DFT results

rev-vdW-DF2 run on the reaction CH3CH2OH* + Cl* → CH3CH2O* + HCl* on Mo(110) precovered with 8.0 Cl per nm², 1.12 nm² cell (remark: this method missed its lab check on clean surfaces' barriers; the layer rearranges into a higher form than its reference, and a lower one may exist; the barrier may be too high, as the path starts above the reactants' lowest state) finished: ETS − EIS, with the reactants adsorbed separately as the initial state = 1.40 eV